First-principles data

With DFT-LDA, we obtain for zinc blende Al0.75Sc0.25N with Y on 8.33% of the cation sites (stress-free, one quasi-random Al32Sc12Y4N48 cell) (remark: not checked against measurements) a ΔE vs. wurtzite (B4) of 116.5 meV per formula unit.